First-principles data

With DFT (LDA), we obtain for WTaC2 (space group R-3m) a mean density of states in a window of roughly ±0.2 eV centred on EF of 0.371 states/eV per atom and a Fermi-surface average of vF of 7.616 10⁵ m/s.

With rev-vdW-DF2, we obtain for Ag2CuIn (space group P3m1) (+0.75% biaxial strain in the (0001) plane) (remark: doubtful: the k-mesh, or the interpolation on it, may be too coarse) a mean density of states in a window of roughly ±0.2 eV centred on EF of 0.303 states/eV per atom.

Calculations on Cr2Si (space group P-3m1) with DFT-r2SCAN (remark: doubtful) yield a mean density of states in a window of roughly ±0.2 eV centred on EF of 0.583 states/eV per atom, a spin polarization near EF of -95.21 % and a highest spin magnetic moment among all atomic sites of 2.626 Bohr magnetons.

With DFT (LDA), we obtain for NaTi2O3 (space group P-3m1) (-3.6% uniaxial strain along [11-20], other dimensions held) a mean density of states in a window of roughly ±0.2 eV centred on EF of 0.311 states/eV per atom.